First-principles data

Formula & Case & Functional & Remark & Isotope shift of the harmonic wavenumber (¹⁵N in place of ¹⁴N at the defect's N) [cm-1] & Isotope shift of the harmonic wavenumber (¹⁵N in place of ¹⁴N at an N 1.74 Å from the defect's P) [cm-1] \\
\hline
hexagonal gallium nitride & P-for-N substitution adjacent to the N self-interstitial, charge +1, C1 symmetry, local vibrational mode: the 5th highest of 6 found about its light atoms, in a phonon gap & DFT-r2SCAN & its lab check passed, but had no case like this & -1.4 & -9.0 \\